{"formula": "Ru2Al3", "sg": "I4/mmm", "case": "gold on the ruthenium site (Au_Ru)", "xc": "DFT (r2SCAN)", "Bader charge of Au [e]": -2.19, "magnetic moment of Au [μB]": 0, "relaxation volume [Å³]": 4.4, "shortest Au-Al distance [Å]": 2.63, "shortest Au-Ru distance [Å]": 2.94}
{"formula": "gaseous Mo(NtBu)(NH2)2", "case": "name: diamido(tert-butylimido)molybdenum", "xc": "G0W0@ωB97X-D3(BJ)//ωB97X-D3(BJ)", "remark": "not checked against measurements; a ground state's spin is unsure", "binding energy of occupied level 13 (counted from the highest, with levels of like energy grouped) [eV]": 15.4, "binding energy of occupied level 14 (counted from the highest, with levels of like energy grouped) [eV]": 16.3, "binding energy of occupied level 15 (counted from the highest, with levels of like energy grouped) [eV]": 17.6, "binding energy of occupied level 16 (counted from the highest, with levels of like energy grouped) [eV]": 22.3, "binding energy of occupied level 17 (counted from the highest, with levels of like energy grouped) [eV]": 22.7, "binding energy of occupied level 18 (counted from the highest, with levels of like energy grouped) [eV]": 25.8}